GaAl2Ge (space group R3m, rhombohedral)
functional: r²SCAN
formation energy from the elements: 0.11 eV per atom

YPdIn (space group P-62m, hexagonal)
functional: PET-MAD-S 1.6 (machine-learned potential)
formation energy from the elements: -0.92 eV per atom

Mn3PtP (space group P-4m2, tetragonal)
functional: SevenNet-0 (machine-learned potential)
remark: doubtful: it relaxed to a cell whose proportions differ from the given one's by over 8%
formation energy from the elements: 0.16 eV per atom

AlGa3S4F4 (space group P3m1)
functional: HSE06+D3(BJ)
formation energy from the elements: -1.76 eV per atom